Task: estimate the HSE06 result for ZnCd3Al4As4O4 in P1.
Answer: mass per unit volume 4.968 g/cm³, average nearest-neighbor distance 2.052 angstrom, lattice parameter along the a axis 6.272 angstrom, b-axis lattice constant 6.530 angstrom, lattice parameter c 7.144 angstrom and average distance from Zn to its 3 nearest neighbors 2.071 angstrom

Task: estimate the r2SCAN result for Cu2GaTlS4 in No. 121.
Answer: mass per unit volume 5.403 g/cm³, average nearest-neighbor distance 2.336 angstrom, lattice parameter along the a axis 5.504 angstrom, lattice parameter c 10.74 angstrom and ⟨d⟩ from the Tl site to its 4 NNs 2.581 angstrom

Task: estimate the r2SCAN result for Ta3W6Nb2Mo in Immm.
Answer: mass per unit volume 16.09 g/cm³, average nearest-neighbor distance 2.765 angstrom, lattice parameter along the a axis 4.525 angstrom, b-axis lattice constant 9.107 angstrom, lattice parameter c 9.655 angstrom and average distance from Mo to its 8 nearest neighbors 2.761 angstrom

Task: estimate the r2SCAN result for CsInSe2 in No. 15.
Answer: mass per unit volume 4.377 g/cm³, average nearest-neighbor distance 2.900 angstrom, lattice parameter along the a axis 8.299 angstrom, b-axis lattice constant 12.42 angstrom, lattice parameter c 6.661 angstrom and conventional-cell β 116.3 deg

Task: estimate the r2SCAN result for stannite Cu2CdSnS4 in I-42m.
Answer: mass per unit volume 4.764 g/cm³, average nearest-neighbor distance 2.356 angstrom, lattice parameter along the a axis 5.582 angstrom, lattice parameter c 10.88 angstrom and average distance from S to its 4 nearest neighbors 2.401 angstrom
In the lab, it shows a density of 4.75 g/cm³ (tetragonal) and a = 5.586, c = 10.83 Å (298 K).

Q: What does HSE06 give for Li2NaTa3O9 in P-3m1?
A: The mass per unit volume is 6.556 g/cm³, the average nearest-neighbor distance is 2.031 angstrom, the lattice parameter along the a axis is 5.530 angstrom, the lattice parameter c is 6.922 angstrom and the ⟨d⟩ from the Li site to its 12 NNs is 2.741 angstrom.

Q: What does r2SCAN give for HfNbCu in No. 129?
A: The mass per unit volume is 10.83 g/cm³, the average nearest-neighbor distance is 2.729 angstrom, the lattice parameter along the a axis is 3.325 angstrom, the lattice parameter c is 9.286 angstrom and the ⟨d⟩ from the Cu site to its 14 NNs is 2.932 angstrom.

Q: What does r2SCAN give for CaSc2Te3 in No. 164?
A: The mass per unit volume is 5.157 g/cm³, the average nearest-neighbor distance is 2.985 angstrom, the lattice parameter along the a axis is 4.278 angstrom, the lattice parameter c is 10.42 angstrom and the ⟨d⟩ from the Sc site to its 6 NNs is 2.966 angstrom.